Computed values

r2SCAN+rVV10 predicts that atomic Na on a single PtSe₂ sheet (1T polytype, isolated adatom) (remark: may depend on the cell and k-mesh) has a shortest adatom–Se bond length at the saddle point of the hop with the lowest activation energy of 2.81 Å, a transition-state height above the clean surface's topmost atom, for the lowest-barrier hop of 2.11 Å, a Bader charge at the saddle point of the lowest-barrier hop of 0.88 e and a Hirshfeld spin moment (absolute value) of the diffusing adatom at the top of the lowest hopping barrier of 0.01 Bohr magnetons.
r2SCAN+rVV10 gives a single Nb atom adsorbed on monolayer MoSe₂ a shortest adatom–Se bond length at the saddle point of the hop with the lowest activation energy of 2.54 Å, a transition-state height above the clean surface's topmost atom, for the lowest-barrier hop of 1.86 Å, a Bader charge at the saddle point of the lowest-barrier hop of 0.68 e and a Hirshfeld spin moment (absolute value) of the diffusing adatom at the top of the lowest hopping barrier of 3.52 Bohr magnetons.